## HfRu2P2 (I4/mmm)
WC results
ΔEf: -0.8 eV atom⁻¹

## ZrMn2Co2Cu (Imm2)
SevenNet-l3i5 (machine-learned potential) results
remark: not the ground state
ΔEf: -0.1 eV atom⁻¹

## Mg2SiGeO6 (R3, No. 146)
DFT-LDA results
ΔEf: -2.8 eV atom⁻¹

## GeTe (Cmcm, No. 63)
r²SCAN+rVV10 results
ΔEf: 0.0 eV atom⁻¹
measured: GeTe (R3m): formation enthalpy -33.5 kJ/mol, or -0.174 eV/atom

## Lu2BiSbO6 (R3, No. 146)
rev-vdW-DF2 results
remark: doubtful: it includes the strain energy of another functional's geometry
ΔEf: -2.5 eV atom⁻¹

## lead chromium fluoride (PbCrF6) (R-3, No. 148)
r2SCAN meta-GGA results
remark: doubtful: the cell isn't fully relaxed
ΔEf: -2.7 eV atom⁻¹

## KSrHf2O6 (P4/mmm)
OFR2 results
ΔEf: -3.1 eV atom⁻¹

## BaAg2SnS3Se (P1)
r2SCAN meta-GGA results
ΔEf: -0.9 eV atom⁻¹

## Sr2GeO4 (Ama2)
r²SCAN+D3(BJ)-ATM results
ΔEf: -2.7 eV atom⁻¹

## cadmium tin sulfide (Cd2SnS4) (I-42m, No. 121)
r2SCAN meta-GGA results
ΔEf: -0.7 eV atom⁻¹

## copper gallium aluminum selenide (Cu2GaAlSe4) (I-4, No. 82)
HSE06 hybrid DFT results
ΔEf: -0.7 eV atom⁻¹

## Ti3MoGa2 intermetallic (P4/mmm, No. 123)
BLYP+SOC results
remark: doubtful: it includes the strain energy of another functional's geometry
ΔEf: -0.3 eV atom⁻¹

## Cd5ZnSSe5 (R3, No. 146)
PET-MAD-S 1.6 (machine-learned potential) results
ΔEf: -0.8 eV atom⁻¹

## strontium copper tin silicide (SrCuSn2Si) (I4mm, No. 107)
PET-OMat-S (machine-learned potential) results
ΔEf: -0.3 eV atom⁻¹

## Pt3In (P63/mmc)
GGA-PBEsol results
ΔEf: -0.3 eV atom⁻¹

## yttrium selenide (Y2Se3) (R-3m, No. 166)
rev-vdW-DF2 results
ΔEf: -1.9 eV atom⁻¹